crystal, symmetry, system, theory, ΔE_ads(N2) at the r²SCAN level [eV]
lanthanum iridium silicide LaIr2Si2, I4/mmm, "(001) surface plane, slab: large", r2SCAN, -1.08